DFT results

We ran r2SCAN molecular dynamics on a recoiling N atom in Si2N2O (sinoite structure, axes c < b < a, bonded to 3 Si, 200-atom cell at 0 K, kicked along [0.71 -0.33 1], 32° from pointing at a bonded neighbour, on a line that passes 0.9 Å from the Si atom 1.4 Å ahead, one trajectory after a recoil of 29.7 eV) and found that its d_min(O–Si) reached in the cell is 1.44 Å and its closest approach between any two silicon atoms in the cell is 2.36 Å.